Simulation summary

| Formula | Space group | Case | Theory | Calculated smallest direct gap [eV] |
|---|---|---|---|---|
| C2H2BClF3N | P-1, No. 2 | under 1 GPa pressure | M06-SX | 6.791 |